crystal; system; functional; remark; result
second intermediate formed when the Si–O bond of the SiO2 cluster model Si(OSiH3)F2–OSiH3 is cleaved by acid hydrolysis with H3O⁺ in water; "6 further explicit waters, etchant at 1 mol/L, associative path; at this point: adduct"; B3LYP-D4/C-PCM; -; d(Si–O) for the bond to the leaving group 1.650 Å
(2×1)-reconstructed Si(100) surface with each dimer atom capped by a single H; "etch step (*Si)SiBr3 + Br2(g) → *SiBr + SiBr4(g) (Br2 breaking the last Si-Si back bond; once the site has reacted with 2 HBr), periodic slab with a lateral area of 1.18 nm²"; r²SCAN+rVV10; may include the relief of strain in an etched pit; outward dipole difference per cell, μ_final − μ_initial, between the surfaces after and before the step, with any gaseous product desorbed 0.09 e Å